First-principles data

According to HSE, the (11-20) surface of LuPtP (P-6m2) (4.1 Å film) (remark: doubtful: it includes the strain energy of another functional's geometry) has a γ_surf of 1.52 J m⁻².

According to r²SCAN, a (100)-oriented RuBaP surface (#129) (8.1 Å slab) has a γ_surf of 1.01 J m⁻².

At the r2SCAN+D3(BJ)-ATM level, a (110)-oriented AgRuTi₄ surface (#123) (4.2 Å slab) shows a γ_surf of 2.29 J m⁻².

At the SevenNet-0 (machine-learned potential) level, a (010)-oriented SnCoHf₂ surface (#11) (7.2 Å slab) shows a γ_surf of 1.49 J m⁻².

At the vdW-DF2 level, a (100)-oriented V₂GeO₆ surface (#12) (20.6 Å slab) (remark: doubtful: it includes the strain energy of another functional's geometry) shows a γ_surf of 0.55 J m⁻².

At the PBEsol+D3(BJ) level, the (100) surface of B3N2P (I-4m2) (4.2 Å film) (remark: doubtful: it includes the strain energy of another functional's geometry) shows a γ_surf of 2.20 J m⁻².

At the GGA-PBEsol level, a (110)-oriented CuSrGe surface (#109) (4.6 Å slab) shows a γ_surf of 0.87 J m⁻².

According to HSE, the (010) surface of FeNb2O6 (C2/m) (7.5 Å film) has a γ_surf of 0.79 J m⁻².

According to PET-MAD-S 1.6+D3(BJ) (machine-learned potential), the (110) surface of SrAuBiSe3 (P21/m) (10.8 Å film) has a γ_surf of 0.81 J m⁻².

At the LDA level, the (001) surface of NiHfAs2 (Pnma) (6.5 Å film) (remark: doubtful: it includes the strain energy of another functional's geometry) shows a γ_surf of 1.49 J m⁻².

According to GGA-PBEsol, a (100)-oriented Co₂CeGe₂ surface (#139) (8.0 Å slab) has a γ_surf of 1.68 J m⁻².

According to MACE-MPA-0 (machine-learned potential), the (11-20) surface of KGeO6I (P312) (5.0 Å film) has a γ_surf of 0.62 J m⁻².

At the SevenNet-l3i5 (machine-learned potential) level, a (101)-oriented Ti₂Ba₃O₆ surface (#139) (3.9 Å slab) shows a γ_surf of 0.42 J m⁻².

According to vdW-DF3-opt2, a (001)-oriented Al₅Ru₆Mo surface (#71) (12.7 Å slab) (remark: doubtful: it includes the strain energy of another functional's geometry) has a γ_surf of 2.54 J m⁻².

At the WC level, a (311)-oriented alpha′-InAg₃ surface (6.2 Å slab) (remark: doubtful: it includes the strain energy of another functional's geometry) shows a γ_surf of 1.16 J m⁻².

According to PET-OMat-S (machine-learned potential), a (110)-oriented CoRuBaO₅ surface (#15) (10.4 Å slab) has a γ_surf of 0.43 J m⁻².